Calculated properties

4H-silicon carbide, Al-vacancy pair (AlSi–VC), 4H stacking, q = +1, on lattice sites C (4 × Si, d = 1.89 Å) and Si (4 × C, d = 1.88–1.89 Å) by r2SCAN (remark: the vacancy's electrons may be shared out unevenly) → Bader charge of C (mean over 3 atoms 2.4 Å from the defect's centre) -2.78 e, Bader charge of Si (mean over 3 atoms 2.5 Å from the defect's centre) 2.15 e, Bader charge of C (mean over 6 atoms 3.2 Å from the defect's centre) -2.70 e, Bader charge of Si (mean over 3 atoms 3.8 Å from the defect's centre) 2.73 e, Bader charge of C (mean over 4 atoms 4.0 Å from the defect's centre) -2.71 e